Calculated properties

TaPt$_2$Ni (Pmmn, no. 59); HISS+SOC; density of states within about 0.2 eV of the Fermi level 0.316 states/eV per atom
Rb$_2$GeBr$_4$ (I4/mmm, no. 139); WC; shear modulus (Hill average) 7.54 GPa; Young's modulus (Hill average) 19.98 GPa; elastic constant C11 46.35 GPa; elastic constant C12 4.36 GPa; elastic constant C13 8.76 GPa
hydrogen bromide (P6$_3$/mmc, no. 194); DFT (LDA); energy relative to the Cmc21 structure 327.7 meV/atom
ZrMnO$_4$ (P2$_1$/c, no. 14); MACE-MPA-0 (machine-learned potential); bulk modulus 154 GPa